First-principles data

triclinic ScSb5O14 (P-1)
functional: hybrid DFT (HSE06)
computed band gap: 2.90 eV

tetragonal PbCdBr4 (I41/a)
functional: r²SCAN+rVV10
computed band gap: 3.66 eV

anatase HfO2
functional: hybrid DFT (HSE06)
computed band gap: 6.13 eV
experiment: HfO2 (amorphous): band gap = 5.7 eV (electron energy loss spectroscopy)

trigonal Ti2TcNi2Ga (P-3m1)
functional: DFT (r2SCAN)
computed band gap: 0.00 eV

orthorhombic SrCa3GeSi (Pmn21)
functional: hybrid DFT (HSE06)
computed band gap: 0.82 eV

CsBa2Ta3O10 (P4/mmm)
functional: r²SCAN+rVV10
computed band gap: 2.40 eV

monoclinic Na2YIO6 (P21/c)
functional: hybrid DFT (HSE06)
computed band gap: 4.77 eV

monoclinic As2O5 (C2/c)
functional: evGW0
computed band gap: 5.08 eV

trigonal BSCl (P-3m1)
functional: hybrid DFT (HSE06)
computed band gap: 3.52 eV

rhombohedral BeSn(BO3)2 (R-3)
functional: hybrid DFT (HSE06)
computed band gap: 5.81 eV

tetragonal MnScN (P4/mmm)
functional: DFT (r2SCAN)
computed band gap: 0.00 eV

rhombohedral Ba2La2Bi2Sb (R-3m)
functional: r²SCAN+rVV10
remark: without spin-orbit coupling
computed band gap: 0.09 eV

Ba12Sr5ZnU6O36 (P-1), no spin
functional: hybrid DFT (HSE06)
computed band gap: 4.12 eV

Pb2Ta2O7 (C2/c)
functional: hybrid DFT (HSE06)
computed band gap: 3.29 eV

monoclinic HfGe11S24 (P2)
functional: hybrid DFT (HSE06)
computed band gap: 2.98 eV

rhombohedral KSnP (R3m)
functional: HSE06+D3
computed band gap: 1.50 eV